We ran DFT-r2SCAN on a two-dimensional crystal of CuTe (+0.5% biaxial strain in its plane) and found that its N(E) within ~0.2 eV of E_F is 0.311 states/eV per atom.
When VNiSi (F-43m) is calculated with DFT-PBEsol, the N(E) within ~0.2 eV of E_F is 1.328 states/eV per atom, the average Fermi velocity is 1.433 10⁵ m/s, the spin polarisation in the vicinity of the Fermi level is 78.36 % and the largest local spin magnetic moment μ_spin is 0.678 μB.
When CuFeP (P-62m) (at 6 GPa) is calculated with WC, the N(E) within ~0.2 eV of E_F is 0.588 states/eV per atom, the spin polarisation in the vicinity of the Fermi level is -1.47 % and the largest local spin magnetic moment μ_spin is 1.722 μB.
We ran DFT-PBE on NbTiGe2 (Cmmm) and found that its N(E) within ~0.2 eV of E_F is 0.545 states/eV per atom and its average Fermi velocity is 3.972 10⁵ m/s.
When hexagonal PbCdSe₂ (P6̄m2) is calculated with r2SCAN+rVV10 (remark: doubtful), the N(E) within ~0.2 eV of E_F is 0.215 states/eV per atom.
When Zr4CN3 (R-3m) is calculated with DFT-PBEsol, the N(E) within ~0.2 eV of E_F is 0.296 states/eV per atom.
When orthorhombic CoNiGeSi (Pmn2₁) (-1.5% uniaxial strain along [100]) is calculated with DFT-PBE, the N(E) within ~0.2 eV of E_F is 0.382 states/eV per atom.
We ran DFT-PBE on monoclinic ordered Zr₀.₂₅Ti₀.₇₅Si (Pm) (-1.2% biaxial strain in the (100) plane) and found that its N(E) within ~0.2 eV of E_F is 0.312 states/eV per atom, its strain energy E_s is 4.514 meV/atom and its ⟨σ_∥⟩ (tension positive) is -3.887 GPa.
We ran DFT-PBE on SrZrPt2Ga2 (Imm2) (at 0.5 GPa) and found that its N(E) within ~0.2 eV of E_F is 0.590 states/eV per atom.
We ran DFT-r2SCAN on monoclinic ordered W₀.₈₇₅Mo₀.₁₂₅ (C2/m) (+2.4% biaxial strain in the (001) plane) and found that its N(E) within ~0.2 eV of E_F is 0.442 states/eV per atom and its ⟨σ_∥⟩ (tension positive) is 12.07 GPa.
We ran DFT (LDA) on MoHfC2 (P-3m1) (on the lattice of MoCrC2) and found that its N(E) within ~0.2 eV of E_F is 0.602 states/eV per atom and its average Fermi velocity is 3.587 10⁵ m/s.
When tetragonal ordered Pt₃Sn₀.₅Si₀.₅ (P4/mmm) (at 1.5 GPa) is calculated with LAK, the N(E) within ~0.2 eV of E_F is 0.312 states/eV per atom.